When NbPtS4 (P2/m, No. 10) is calculated with PBE+D3(BJ), the D(E) averaged from about 0.2 eV below to about 0.2 eV above EF is 0.613 states/eV per atom.

We ran optB88-vdW on W2VN3 (P-6, No. 174) (in the Ta2VN3 lattice) and found that its D(E) averaged from about 0.2 eV below to about 0.2 eV above EF is 0.764 states/eV per atom.

We ran DFT-PBE on a 2D sheet of Ta3SeS5 and found that its D(E) averaged from about 0.2 eV below to about 0.2 eV above EF is 0.527 states/eV per atom.

When NbWCo4 (F-43m, No. 216) (ε_[001] = +3%, uniaxial) is calculated with DFT-PBEsol, the D(E) averaged from about 0.2 eV below to about 0.2 eV above EF is 1.677 states/eV per atom, the spin polarisation of the electronic states near the Fermi level is -8.55 %, the elastic strain energy is 8.527 meV atom⁻¹ and the stress along the uniaxial loading direction (positive for tension) is 8.104 GPa.

When antifluorite Be2Si (-0.5% equibiaxial strain in (001)) is calculated with DFT (LDA), the D(E) averaged from about 0.2 eV below to about 0.2 eV above EF is 0.133 states/eV per atom, the elastic strain energy is 0.249 meV atom⁻¹ and the mean in-plane normal stress in the tension-positive convention is -0.618 GPa.

We ran SCAN on KInSn (F-43m, No. 216) (remark: doubtful) and found that its D(E) averaged from about 0.2 eV below to about 0.2 eV above EF is 0.087 states/eV per atom.

When cubic niobium carbide (+1.5% equibiaxial strain in (001)) is calculated with DFT-PBE, the D(E) averaged from about 0.2 eV below to about 0.2 eV above EF is 0.383 states/eV per atom, the mean Fermi velocity ⟨vF⟩ is 7.838 10⁵ m/s, the elastic strain energy is 10.20 meV atom⁻¹ and the mean in-plane normal stress in the tension-positive convention is 10.32 GPa.

We ran DFT-r2SCAN on C15 MgZn2 (Fd-3m, No. 227) (-2% equibiaxial strain in (001)) and found that its D(E) averaged from about 0.2 eV below to about 0.2 eV above EF is 0.212 states/eV per atom and its mean in-plane normal stress in the tension-positive convention is -3.505 GPa.